Simulation summary

RhCo (Pm-3m); DFT-PBE (remark: doubtful: it includes the strain energy of another functional's geometry); ΔE (vs. Pm phase): 93.14 meV atom⁻¹
Cu2Al3 (P-3m1), -1.6% biaxial strain in the (0001) plane; EAM (force field); mean atomic volume: 15.7 Å³ per atom
Sn3Ge5 (P3m1); DFT (r2SCAN) (remark: doubtful: the gap is so narrow that the bands may be crossed or inverted); calculated smallest valence-to-conduction band gap at the same k-point: 0.537 eV
MnFeGe (P63/mmc), -0.5% biaxial strain in the (0001) plane; DFT-PBEsol; net magnetic moment μ: 0.94 μ_B/atom
γ-TiAl (P4/mmm); optB88-vdW; C13: 84.54 GPa; C33: 170.1 GPa; C44: 107.3 GPa; ν (Hill average): 0.255; longitudinal sound velocity vl (polycrystalline): 7.259 km/s; polycrystalline shear wave velocity: 4.160 km/s [expt.: TiAl (γ, P4/mmm): Poisson's ratio 0.238]
Ti3AlN (Pm-3m), +3% uniaxial strain along [110]; RPBE; calculated electronic band gap: 0.00 eV
YMn3Nb3Ge6 (P6mm), -0.8% biaxial strain in the (0001) plane; DFT-PBEsol; εzz (z normal to the (0001) plane): 0.441 %
Ta2CrC3 (Immm); SevenNet-0 (machine-learned potential); K0: 296 GPa
Hf3Sn2Se6Te4 (P3m1); DFT (LDA); average DOS within approximately ±0.4 eV of the Fermi level: 0.323 states/eV per atom
γ-lithium phosphate; DFT-PBE (remark: doubtful); hole effective mass mh* harmonically averaged over directions: 4.059 m0
PdIn (Pm-3m), +1% biaxial strain in the (001) plane; DFT-PBE; calculated electronic band gap: 0.00 eV [expt.: unstrained PdIn (B2, Pm-3m): band gap 0 eV (a metal, no gap)]
rocksalt silver chloride, +2% biaxial strain in the (001) plane; DFT (LDA); energy relative to the unstrained structure: 3.646 meV atom⁻¹; mean in-plane stress σ∥ (positive = tensile): 1.497 GPa
SrPbTiSnO6 (Pmm2); RPBE (remark: doubtful); me*: 1.70 m0
PbCdSSe (R3m), +2% uniaxial strain along [0001]; revTPSS; energy relative to the unstrained structure: 1.572 meV atom⁻¹; σ_uniaxial (tensile > 0): 1.064 GPa
Hf2NbTi2C5 (Imm2), +1% biaxial strain in the (001) plane; PET-OMat-S (machine-learned potential); mean atomic volume: 11.6 Å³ per atom
Cu2CrP2O8 (P-1); PBE+U; E_f: -2.07 eV/atom
Na2Mn3TaO8 (R-3m); WC (remark: not the ground state); calculated electronic band gap: 0.00 eV
Cs2DyCuCl6 (Fm-3m); DFT (LDA); average DOS within approximately ±0.2 eV of the Fermi level: 1.800 states/eV per atom; DOS spin polarization near EF: -99.91 %; largest local spin magnetic moment μ_spin: 4.726 μ_B
wurtzite boron nitride; DFT (LDA); density ρ: 3.565 g cm⁻³; average nearest-neighbor distance: 1.551 Å; lattice parameter along the a axis: 2.527 Å; lattice constant c: 4.181 Å; average B-site bond length (4 nearest neighbors): 1.554 Å [expt.: density 3.49 g/cm³ (w-BN, wurtzite-like), a = 2.55, c = 4.213 Å (w-BN, 298 K, X-ray structural analysis)]
Sr2SnTiO6 (Pmm2); DFT-PBEsol; mean atomic volume: 12.6 Å³ per atom
In5As2Sb3 (R3m); PET-OMAD-S (machine-learned potential) (remark: without LO-TO splitting); ω_max(Γ): 207 1/cm
arsenic trisulfide, free-standing 2D crystal; DFT (r2SCAN) (remark: doubtful: it includes the strain energy of another functional's geometry); E_f: -0.09 eV/atom
NaNO2 (Imm2), +0.8% uniaxial strain along [010]; DFT-PBEsol; calculated smallest valence-to-conduction band gap at the same k-point: 2.592 eV [expt.: unstrained NaNO2 (Imm2): optical gap 3.14 eV (single crystal, 298 K, approximate, optical absorption edge)]
SrGeCO (P3m1); DFT (r2SCAN); density ρ: 4.083 g cm⁻³; average nearest-neighbor distance: 2.100 Å; lattice parameter along the a axis: 3.878 Å; lattice constant c: 5.878 Å; average Sr-site bond length (4 nearest neighbors): 2.478 Å
tricopper silicide (P-6m2); DFT-PBEsol; average DOS within approximately ±0.2 eV of the Fermi level: 0.324 states/eV per atom
SnBrI, free-standing 2D crystal; DFT (r2SCAN) (remark: without LO-TO splitting); ω_max(Γ): 157 1/cm
Li2Fe2PAs (P4mm), +1% biaxial strain in the (110) plane; DFT-PBE; average DOS within approximately ±0.2 eV of the Fermi level: 0.564 states/eV per atom
sodium chromite (C2/m), on the lattice of NaVO2; DFT (LDA); net magnetic moment μ: 0.00 μ_B/atom
anatase-type tin dioxide; MACE-MPA-0+D3(BJ) (machine-learned potential); ΔE (vs. P6222 phase): -393.1 meV atom⁻¹
PbAl2HfO6 (P4/mmm); DFT (r2SCAN); me*: 0.55 m0
KLiTa2O6 (R3), at 6 GPa; HSE06@PBE; calculated electronic band gap: 4.92 eV
ZnHgSeTe (P3m1), on the lattice of CdHgSeTe; DFT (r2SCAN); K0: 28 GPa